Computed values

* Sc2AlB3N6 [P31m]: HSEsol (remark: doubtful: it includes the strain energy of another functional's geometry) energy of mixing from AlBN2 and ScBN2 in the P3m1 structure 15.64 meV/atom